Simulation summary

Q: What does PBEsol give for LaIn (Imma)?
A: The V/N is 28.7 Å³/atom.

Task: estimate the r2SCAN+D3(BJ)-ATM result for RhPdZnAl (P4mm).
Answer: c-axis resistivity–mean free path product 20.65 10⁻¹⁶ Ω m²

Q: What does r2SCAN give for TiRhAl2 (I4/mmm) (P = 4.5 GPa) (remark: without LO-TO splitting)?
A: The highest Γ-point phonon frequency is 375 cm⁻¹.

Task: estimate the r2SCAN result for BiSbIn2O6 (Pmn2_1) (+1% uniaxial strain parallel to [001]).
Answer: lowest zone-centre optic mode frequency (negative when imaginary) 74.81 cm⁻¹, average high-frequency dielectric constant 5.546 and isotropically averaged refractive index n(λ → ∞) 2.355

Q: What does r2SCAN give for Y2RhAuAl4 (Amm2)?
A: The calculated density is 6.339 g cm⁻³, the average nearest-neighbor distance is 2.654 Å, the lattice parameter along the a axis is 6.974 Å, the lattice parameter b is 4.248 Å, the lattice parameter c is 10.36 Å and the avg. NN distance at the Au site (9 neighbors) is 2.765 Å.

Q: What does BLYP give for CaPbHf2O6 (Imm2)?
A: The average high-frequency dielectric constant is 5.152 and the isotropically averaged refractive index n(λ → ∞) is 2.270.

Task: estimate the HSE06 result for Ca2CdSO6 (R-3).
Answer: calculated energy gap 3.85 eV

Q: What does vdW-DF3-opt2 give for CdSn (Pm-3m) (using the InSn cell parameters) (remark: without LO-TO splitting)?
A: The highest Γ-point phonon frequency is 70 cm⁻¹.

Task: estimate the HSE06 result for Nb2FePtSn2 (I-42d).
Answer: lattice parameter along the a axis 6.084 Å, lattice parameter c 12.06 Å, calculated density 10.04 g cm⁻³, average nearest-neighbor distance 2.588 Å, shortest Sn nearest-neighbour distance 2.592 Å and maximum first-shell Sn–neighbour separation r_max 3.220 Å

Task: estimate the HSE06 result for Cu2In (R3m) (using the Ag2In cell parameters).
Answer: density of states within about 0.2 eV of the Fermi energy 0.287 states/eV per atom

Task: estimate the AM05 result for Y3CuO6 (P2/m) (remark: doubtful).
Answer: electron effective mass m* 1.76 m_0

Task: estimate the Stillinger-Weber (force field) result for ZnCdHg2SeS2Te (Pm).
Answer: bulk modulus K 62 GPa